DFT results

Formula	Space group	Theory	Result
Y4Ta20Bi4Sb7O4	C2/m	r²SCAN+rVV10	ρ 12.52 g/cc; decomposition energy (negative if stable) 111 meV/atom; crystal binding energy relative to isolated atoms 6.56 eV/atom; total DOS at the Fermi energy 0.38 per eV per atom
AlB2-type CaGa2	P6/mmm	r2SCAN meta-GGA	cell volume per atom 22.8 Å3/atom